crystal, space group, method, mass-specific isochoric heat capacity at 298 K [J/g·K]
ZrInCuS3, P21/m, r2SCAN meta-GGA, 0.381
Ti2PdBa4O10, Cmce, r2SCAN meta-GGA, 0.377
HgZnS2, Cm, r2SCAN meta-GGA, 0.279
CuAu-ordered AlCuS2, -, r2SCAN meta-GGA, 0.558
AlScAg2O4, P-3m1, r2SCAN meta-GGA, 0.440
VNbBaO6, P3, r2SCAN meta-GGA, 0.447
VF5, Pnma, r2SCAN+rVV10, 0.794
BAsO3, P21/c, r2SCAN+rVV10, 0.585
TiTaV2O6, P1, r2SCAN+U, 0.447
Nb2MgS4, Pnnm, r2SCAN meta-GGA, 0.444
ZnBeSi2N4, I-4, r2SCAN meta-GGA, 0.612
perovskite RhNdO3, Pnma, r2SCAN meta-GGA, 0.333
Ba3Sb2O6, P-1, r2SCAN meta-GGA, 0.313
CdCeNa2O4, P2/m, r2SCAN meta-GGA, 0.480
RhYO3, Pnma, r2SCAN meta-GGA, 0.401
anti-CdCl2-type Cs2O, -, r2SCAN+rVV10, 0.256
GaScO3, R-3, r2SCAN meta-GGA, 0.580
ScMnO3, P21/c, r2SCAN+U, 0.642
InBiO3, R-3, r2SCAN meta-GGA, 0.284
Zn3CrN4, Pmn21, r2SCAN meta-GGA, 0.482
MnNiNd2O6, P21/c, r2SCAN+U, 0.392
Be2Sm2GeO7, P-421m, r2SCAN meta-GGA, 0.409
ZrCr2O8, Pmn21, r2SCAN meta-GGA, 0.611
SrCaCo(PO4)2, P-1, r2SCAN+U, 0.593